DFT results

methylated amorphous SiO2 with 2.8 Si-CH3/nm² and 1.4 OH/nm² (model of SiOCH), reaction O-H* + AlMe2(OiPr) → O-AlMe(OiPr)* + CH4 (AlMe2(OiPr) = isopropoxodimethylaluminium), 1.45 nm² slab cell, gas phase at 10 Pa | transition-state theory on HSE06-D3(BJ)//r²SCAN+rVV10 (remark: r2SCAN+rVV10 missed its lab check on sticking probabilities; one patch of a glass that a learned potential made; the slab may have a lower form; with estimated vibrations) | log10 of net reaction events per site per second at 150 °C, disregarding competing reactions 3.2 | log10 of net reaction events per site per second at 250 °C, disregarding competing reactions 1.7 | log10 of net reaction events per site per second at 350 °C, disregarding competing reactions 0.6 | log10 of net reaction events per site per second at 450 °C, disregarding competing reactions -0.1